Computed values

Crystal; Case; Functional; Remark; Energy relative to the bulk β (C2/m) phase and free H2O at 0 K [meV per cation]
a free-standing (100) film of 6 cation layers cut from β (C2/m) Ga2O3; indexed on a 12.2 × 3.0 × 5.8 Å cell, 2×1 cell, with 2 H2O taken up on each face per 35 Å² cell; r2SCAN on r2SCAN+rVV10 geometries; not checked against measurements; 6.7